We ran PBEsol on Co (space group P63/mmc) (in hydrostatic tension) (remark: past the first instability in PBEsol) and found that its interatomic distance of the Co-Co neighbours stretched most by the load at an average linear strain of 8% is 2.637 Å, its interatomic distance of the Co-Co neighbours stretched most by the load at an average linear strain of 10% is 2.686 Å, its interatomic distance of the Co-Co neighbours stretched most by the load at an average linear strain of 12% is 2.736 Å, its interatomic distance of the Co-Co neighbours stretched most by the load at an average linear strain of 14% is 2.786 Å, its interatomic distance of the Co-Co neighbours stretched most by the load at an average linear strain of 16% is 2.837 Å and its interatomic distance of the Co-Co neighbours stretched most by the load at an average linear strain of 18% is 2.887 Å.